Simulation summary

compound & space group & method & remark & result \\
\hline
AgPtO$_2$ & P2/m & r2SCAN & - & ΔH$_f$ -0.5 eV/atom \\
Pd$_7$SnTe$_2$ & I4/mmm & r2SCAN & - & shortest Pd–Te bond length 2.68 Å; smallest palladium–palladium separation d$_{min}$ 2.79 Å; shortest Pd–Sn bond length 2.79 Å \\
HoYCr$_2$O$_8$ & F222 & HSE06 & 4f levels left out & calculated band gap E$_g$ 2.0 eV \\
YPd$_6$Zn$_5$ & Cmmm & r2SCAN & - & shortest Pd–Zn bond length 2.61 Å; shortest Y–Pd bond length 2.81 Å \\
NaSmSe2 & R-3m & r2SCAN+rVV10 & - & avg. Bader charge (Na) 0.86 e; avg. Bader charge (Sm) 1.87 e; avg. Bader charge (Se) -1.37 e \\
PdPtCu2 & Fm-3m & r2SCAN & - & ΔH$_f$ -0.1 eV/atom \\
La2Rh4PtSb3 & P-4m2 & r2SCAN & - & CIE L* 75; CIE 1976 a* coordinate 2; CIELAB b* 4; CIELAB chroma C* 4 \\
Y$_2$Ni$_2$Cu & C2/c & r2SCAN & - & ΔH$_f$ -0.3 eV/atom \\
Y$_3$IrPdAgIn$_3$ & P$\bar{6}$ & r2SCAN & - & CIE L* 78; CIE 1976 a* coordinate -1; CIELAB b* 5; CIELAB chroma C* 5 \\
Ca$_5$CoO$_6$ & C2/m & r2SCAN+U & - & shear modulus of elasticity 75.1 GPa; modulus of elasticity in tension 188 GPa; Poisson's ratio ν 0.25; density 3.77 g cm⁻³; bulk modulus 125 GPa; elastic anisotropy (universal index) 0.02 \\
MnFe$_2$Co$_3$ & P4/mmm & r2SCAN & - & bulk elastic modulus 207 GPa \\
K$_3$Al$_2$Bi$_3$ & Cmcm & r2SCAN+rVV10 & - & occupation n_3p per K atom 6.0; normalized first moment of the occupied K 3p projected density of states about the VBM -14.96 eV; occupation n_3p per Al atom 1.9; occupation n_6s per Bi atom 1.7; normalized first moment of the occupied Bi 6s projected density of states about the VBM -10.50 eV; occupation n_6p per Bi atom 4.0 \\